Simulation summary

compound & symmetry & functional & result \\
\hline
Ni3AuAl2 & P4/mmm & r²SCAN & field gradient Vzz (Al) 0.34 ×10²¹ V/m²; field gradient's asymmetry (Al) 0.00; quadrupole coupling size (Al) 1.20 MHz; highest NQR line (Al) 0.359 MHz \\
Sr$_6$MgTe$_8$O$_{22}$ & #1 & r²SCAN & field gradient Vzz (Mg) 1.85 ×10²¹ V/m²; field gradient's asymmetry (Mg) 0.21; quadrupole coupling size (Mg) 8.90 MHz; highest NQR line (Mg) 2.64 MHz \\
Sc3Se2S & Immm & r²SCAN & field gradient Vzz (Se) -3.02 ×10²¹ V/m²; field gradient's asymmetry (Se) 0.99; field gradient Vzz (S) 1.89 ×10²¹ V/m²; field gradient's asymmetry (S) 0.52; quadrupole coupling size (S) 3.18 MHz; highest NQR line (S) 1.66 MHz \\
SrAu$_2$Si$_2$ & #129 & r²SCAN & field gradient Vzz (Sr) 1.82 ×10²¹ V/m²; field gradient's asymmetry (Sr) 0.00; quadrupole coupling size (Sr) 13.4 MHz; highest NQR line (Sr) 2.24 MHz \\
Rh2Ga & Pnma & r²SCAN & field gradient Vzz (Ga) 4.03 ×10²¹ V/m²; field gradient's asymmetry (Ga) 0.24; quadrupole coupling size (Ga) 16.7 MHz; highest NQR line (Ga) 8.42 MHz \\
Zr$_3$Rh$_2$IrGa$_3$ & #189 & r²SCAN & field gradient Vzz (Ga) 3.22 ×10²¹ V/m²; field gradient's asymmetry (Ga) 0.07; quadrupole coupling size (Ga) 13.3 MHz; highest NQR line (Ga) 6.66 MHz \\
BaAu2GaSn & P4/nmm & r²SCAN & field gradient Vzz (Ba) 0.86 ×10²¹ V/m²; field gradient's asymmetry (Ba) 0.00; quadrupole coupling size (Ba) 4.92 MHz; highest NQR line (Ba) 2.46 MHz; field gradient Vzz (Ga) -0.84 ×10²¹ V/m²; field gradient's asymmetry (Ga) 0.00 \\
ScTiB4 & P6/mmm & r²SCAN & field gradient Vzz (Sc) 1.42 ×10²¹ V/m²; field gradient's asymmetry (Sc) 0.00; quadrupole coupling size (Sc) 7.54 MHz; highest NQR line (Sc) 1.62 MHz; field gradient Vzz (Ti) 1.44 ×10²¹ V/m²; field gradient's asymmetry (Ti) 0.00 \\
Tm$_5$Co$_4$Ge$_{10}$ & #127 & r²SCAN & field gradient Vzz (Co) 3.22 ×10²¹ V/m²; field gradient's asymmetry (Co) 0.56; quadrupole coupling size (Co) 32.7 MHz; highest NQR line (Co) 6.77 MHz \\
Cu$_2$Ge$_2$AsP$_3$ & #5 & r²SCAN & field gradient Vzz (Cu) 2.24 ×10²¹ V/m²; field gradient's asymmetry (Cu) 0.52; quadrupole coupling size (Cu) 11.9 MHz; highest NQR line (Cu) 6.21 MHz; field gradient Vzz (Ge) 0.96 ×10²¹ V/m²; field gradient's asymmetry (Ge) 0.63 \\
CaHf$_{15}$O$_{31}$ & #1 & r²SCAN & field gradient Vzz (Ca) 5.46 ×10²¹ V/m²; field gradient's asymmetry (Ca) 0.34; quadrupole coupling size (Ca) 5.39 MHz; highest NQR line (Ca) 1.14 MHz \\
LaNiCuGaSn & P4/nmm & r²SCAN & field gradient Vzz (Ga) -1.27 ×10²¹ V/m²; field gradient's asymmetry (Ga) 0.00; quadrupole coupling size (Ga) 5.23 MHz; highest NQR line (Ga) 2.62 MHz; field gradient Vzz (Sn) -14.3 ×10²¹ V/m²; field gradient's asymmetry (Sn) 0.00 \\
FrZnH$_3$ & #14 & r²SCAN & field gradient Vzz (Fr) -9.82 ×10²¹ V/m²; field gradient's asymmetry (Fr) 0.55; field gradient Vzz (Zn) 10.5 ×10²¹ V/m²; field gradient's asymmetry (Zn) 0.72; quadrupole coupling size (Zn) 31.0 MHz; highest NQR line (Zn) 8.59 MHz \\
Ba$_2$GaRuO$_6$ & #225 & r²SCAN & field gradient Vzz (O) 10.9 ×10²¹ V/m²; field gradient's asymmetry (O) 0.01; quadrupole coupling size (O) 6.72 MHz; highest NQR line (O) 2.02 MHz \\
La4AsSe3 & I4/mmm & r²SCAN+rVV10 & field gradient Vzz (As) -1.64 ×10²¹ V/m²; field gradient's asymmetry (As) 0.00; quadrupole coupling size (As) 12.3 MHz; highest NQR line (As) 6.16 MHz \\
Zr4BN2 & Cmcm & r²SCAN & field gradient Vzz (B) -0.68 ×10²¹ V/m²; field gradient's asymmetry (B) 0.90; quadrupole coupling size (B) 0.669 MHz; highest NQR line (B) 0.377 MHz; field gradient Vzz (N) -0.79 ×10²¹ V/m²; field gradient's asymmetry (N) 0.28 \\
AlTi$_2$O$_4$ & #82 & r²SCAN+U & field gradient Vzz (Ti) 3.92 ×10²¹ V/m²; field gradient's asymmetry (Ti) 0.82; quadrupole coupling size (Ti) 23.4 MHz; highest NQR line (Ti) 4.65 MHz \\
ScZr$_3$Ir$_2$ & #26 & r²SCAN & field gradient Vzz (Sc) -1.44 ×10²¹ V/m²; field gradient's asymmetry (Sc) 0.35; quadrupole coupling size (Sc) 7.66 MHz; highest NQR line (Sc) 1.62 MHz \\
Na$_2$Tl$_3$OsO$_6$ & #12 & r²SCAN & field gradient Vzz (Na) -1.12 ×10²¹ V/m²; field gradient's asymmetry (Na) 0.83; quadrupole coupling size (Na) 2.82 MHz; highest NQR line (Na) 1.56 MHz \\
Sr$_4$Hf$_3$TiO$_{12}$ & #2 & r²SCAN & field gradient Vzz (Ti) 0.49 ×10²¹ V/m²; field gradient's asymmetry (Ti) 0.69; quadrupole coupling size (Ti) 2.93 MHz; highest NQR line (Ti) 0.597 MHz \\
V$_2$MoAl & #123 & r²SCAN & field gradient Vzz (V) -2.95 ×10²¹ V/m²; field gradient's asymmetry (V) 0.00; quadrupole coupling size (V) 3.71 MHz; highest NQR line (V) 0.795 MHz; field gradient Vzz (Mo) 6.32 ×10²¹ V/m²; field gradient's asymmetry (Mo) 0.00 \\
BaCaCdCl$_6$ & #163 & r²SCAN+rVV10 & field gradient Vzz (Ba) -0.45 ×10²¹ V/m²; field gradient's asymmetry (Ba) 0.00; quadrupole coupling size (Ba) 2.59 MHz; highest NQR line (Ba) 1.29 MHz; field gradient Vzz (Ca) 0.33 ×10²¹ V/m²; field gradient's asymmetry (Ca) 0.00 \\
Sr$_2$Si$_2$O$_5$(OH)$_2$·H$_2$O & #43 & r²SCAN & field gradient Vzz (Sr) -5.10 ×10²¹ V/m²; field gradient's asymmetry (Sr) 0.77; quadrupole coupling size (Sr) 37.6 MHz; highest NQR line (Sr) 5.96 MHz; field gradient Vzz (Si) -3.92 ×10²¹ V/m²; field gradient's asymmetry (Si) 0.64 \\
Na3In3HfS8 & R-3m & r²SCAN & field gradient Vzz (Na) -0.32 ×10²¹ V/m²; field gradient's asymmetry (Na) 1; quadrupole coupling size (Na) 0.813 MHz; highest NQR line (Na) 0.469 MHz; field gradient Vzz (In) -1.98 ×10²¹ V/m²; field gradient's asymmetry (In) 0.00 \\
Sn$_6$Te$_3$Se$_2$S & #12 & r²SCAN+rVV10 & field gradient Vzz (Se) -5.04 ×10²¹ V/m²; field gradient's asymmetry (Se) 0.01; field gradient Vzz (S) -1.49 ×10²¹ V/m²; field gradient's asymmetry (S) 0.07; quadrupole coupling size (S) 2.51 MHz; highest NQR line (S) 1.25 MHz \\
Ca2AgZn5 & Cmcm & r²SCAN & field gradient Vzz (Ag) 10.8 ×10²¹ V/m²; field gradient's asymmetry (Ag) 0.63 \\
CaRhPtSi$_2$ & #119 & r²SCAN & field gradient Vzz (Ca) -0.97 ×10²¹ V/m²; field gradient's asymmetry (Ca) 0.00; quadrupole coupling size (Ca) 0.953 MHz; highest NQR line (Ca) 0.204 MHz; field gradient Vzz (Rh) -3.64 ×10²¹ V/m²; field gradient's asymmetry (Rh) 0.00 \\
CuPtO$_4$ & #14 & r²SCAN+U & field gradient Vzz (Cu) -3.38 ×10²¹ V/m²; field gradient's asymmetry (Cu) 1; quadrupole coupling size (Cu) 18.0 MHz; highest NQR line (Cu) 10.4 MHz \\
TlInNpCl$_6$ & #102 & r²SCAN+U & field gradient Vzz (Tl) -1.90 ×10²¹ V/m²; field gradient's asymmetry (Tl) 0.68; field gradient Vzz (In) -1.12 ×10²¹ V/m²; field gradient's asymmetry (In) 0.19; quadrupole coupling size (In) 20.9 MHz; highest NQR line (In) 3.47 MHz \\
HfPdCu$_4$ & #216 & r²SCAN & field gradient Vzz (Hf) 0.00 ×10²¹ V/m²; field gradient Vzz (Pd) 0.00 ×10²¹ V/m²; field gradient Vzz (Cu) -2.68 ×10²¹ V/m²; field gradient's asymmetry (Cu) 0.00; quadrupole coupling size (Cu) 14.3 MHz; highest NQR line (Cu) 7.14 MHz \\
SnYLa$_2$O & P4/mmm & r²SCAN & field gradient Vzz (Sn) -8.18 ×10²¹ V/m²; field gradient's asymmetry (Sn) 0.00; field gradient Vzz (O) -0.79 ×10²¹ V/m²; field gradient's asymmetry (O) 0.00; quadrupole coupling size (O) 0.490 MHz; highest NQR line (O) 0.147 MHz \\
HfMnGa$_5$ & #123 & r²SCAN & field gradient Vzz (Hf) -9.39 ×10²¹ V/m²; field gradient's asymmetry (Hf) 0.00; quadrupole coupling size (Hf) 765 MHz; highest NQR line (Hf) 164 MHz; field gradient Vzz (Mn) 2.07 ×10²¹ V/m²; field gradient's asymmetry (Mn) 0.00 \\